Mo3S3Br (space group R-3) by hybrid DFT (HSE06) → density of states within about 0.4 eV of the Fermi level 0.429 states/eV per atom
YbZn2As2 (space group P-3m1), (11-20) surface, 8.3 Å film by r2SCAN+SOC → computed band gap 0.18 eV
As7 In8 Sb1 (space group I-42m), neutral As vacancy defect (VAs) (site 2 of 3), 32-site supercell, all Δμ = 0 relative to the elemental phases by DFT-PBEsol → formation energy 2.42 eV
Sc2ZrPd (space group P4/mmm), (110) surface, 7.0 Å film by DFT (r2SCAN) → surface energy 1.38 J/m2
H6 Li2 O6 Pt1 (space group P-3) by DFT (LDA) → volume 6.6 Å³/atom
As1 Bi2 O10 P1 Pb2 (space group P1) by hybrid DFT (HSE06) → computed band gap 4.45 eV
As1 Ga1 In1 N1 (space group Pmc2₁), Si substituting for N (SiN), 1 out of 8 by DFT-PBEsol (remark: doubtful: the moment doesn't fit the electron count, so bands are partly filled on this k-mesh) → net spin moment of the cell 0.613 μB, largest spin moment on one atom 0.094 μB
Al6 Cu2 Ru1 W1(010) surface (space group Amm2), 6.4-Å-thick slab by SOGGA (remark: doubtful) → density of states within about 0.2 eV of the Fermi level 0.447 states/eV per atom